Within HSE06, a substitutional zinc impurity (Zn$_{\mathrm{Si}}$) in Si (silicon) (net magnetization 1 μB (q = -1), 0 μB (q = -2)) (remark: this level is far from its measurements; such energies were too low in their lab check) is found to have a vertical emission energy for recombination of a conduction band electron with the defect in charge state -1 of 0.33 eV, a vertical photoionisation energy for electron release from charge state -2 of 0.62 eV, a vertical emission energy for recombination of a valence band hole with the defect in charge state -2 of 0.52 eV and a vertical photoionization energy for hole emission from charge state -1 of 0.81 eV.
Within HSE06, rhodium at an interstitial site (Rh$_{\mathrm{i}}$) in monoclinic hafnium oxide (net magnetization 1 μB (q = +4), 0 μB (q = +3)) (remark: an unsure charge correction; such energies were too low in their lab check) is found to have a vertical emission energy for recombination of a conduction band electron with the defect in charge state +4 of 4.70 eV.
Within DD-r2SCAN, vanadium on the silicon site in β-silicon nitride (net magnetization 1 μB (q = 0), 2 μB (q = -1)) (remark: such values missed their lab check) is found to have a vertical emission energy for recombination of a conduction band electron with the defect in charge state 0 of 3.14 eV, a vertical photoionisation energy for electron release from charge state -1 of 4.82 eV, a vertical emission energy for recombination of a valence band hole with the defect in charge state -1 of 2.13 eV and a vertical photoionization energy for hole emission from charge state 0 of 3.81 eV.
Tellurium on the oxygen site (Te$_{\mathrm{O}}$) in quartz (silica) [P3$_{2}$21] (spin magnetic moments of 2 and 1 μB in charge states +2 and +1, respectively, metastable in charge state +1) was studied in DD-r2SCAN (remark: such values missed their lab check), where its vertical emission energy for recombination of a conduction band electron with the defect in charge state +2 equals 5.52 eV, its vertical photoionisation energy for electron release from charge state +1 equals 7.61 eV, its vertical emission energy for recombination of a valence band hole with the defect in charge state +1 equals 2.97 eV and its vertical photoionization energy for hole emission from charge state +2 equals 5.06 eV.
Within DD-r2SCAN, a carbon monovacancy neighboring arsenic on the silicon site (V$_{\mathrm{C}}$–As$_{\mathrm{Si}}$) in 4H-silicon carbide (hk configuration, Si(h) and C(k) sites, total magnetic moment 0 μ_B for q = +3 and 1 μ_B for q = +2) (remark: the pair isn't bound at some charges; such values missed their lab check) is found to have a vertical emission energy for recombination of a conduction band electron with the defect in charge state +3 of 2.14 eV, a vertical photoionisation energy for electron release from charge state +2 of 3.20 eV, a vertical emission energy for recombination of a valence band hole with the defect in charge state +2 of 0.31 eV and a vertical photoionization energy for hole emission from charge state +3 of 1.37 eV.
Within r2SCAN, a nitrogen self-interstitial (N$_{\mathrm{i}}$) in GaN (gallium nitride) (net magnetization 2 μB (q = +1), 1 μB (q = 0)) (remark: such energies were too low in their lab check) is found to have a vertical emission energy for recombination of a conduction band electron with the defect in charge state +1 of 0.07 eV, a vertical photoionisation energy for electron release from charge state 0 of 1.83 eV, a vertical emission energy for recombination of a valence band hole with the defect in charge state 0 of 0.53 eV and a vertical photoionization energy for hole emission from charge state +1 of 2.30 eV.
Fe on Ge's site in diamond-cubic Ge [Fd-3m] (net spin 2 μB at charge 0 and 3 μB at charge -1, in a metastable form at charge -1) was studied in r2SCAN (remark: the spin is unsure; may be a broken-symmetry spin state; a lower electronic state was found; depends on the cell's size; such energies were too low in their lab check), where its vertical emission energy for recombination of a conduction band electron with the defect in charge state 0 equals 0.26 eV, its vertical photoionisation energy for electron release from charge state -1 equals 0.36 eV, its vertical emission energy for recombination of a valence band hole with the defect in charge state -1 equals 0.09 eV and its vertical photoionization energy for hole emission from charge state 0 equals 0.19 eV.
Within DD-r2SCAN, S on O's site in monoclinic ZrO2 [P21/c] (on the O site with 3 Zr neighbours at a mean 2.09 Å, net spin 0 μB at charge +4 and 1 μB at charge +3) (remark: it has rearranged away from the named sites; one charge is never the lowest (negative U); a lower electronic state was found; such values missed their lab check) is found to have a vertical emission energy for recombination of a conduction band electron with the defect in charge state +4 of 1.60 eV.
Within DD-r2SCAN, carbon at an interstitial site (C$_{\mathrm{i}}$) in beta-gallium oxide (spin magnetic moments of 1 and 0 μB in charge states +3 and +2, respectively, metastable in charge state +2) (remark: one charge is never the lowest (negative U); a lower electronic state was found; the host also self-traps holes; such values missed their lab check) is found to have a vertical emission energy for recombination of a valence band hole with the defect in charge state +2 of 0.70 eV and a vertical photoionization energy for hole emission from charge state +3 of 5.30 eV.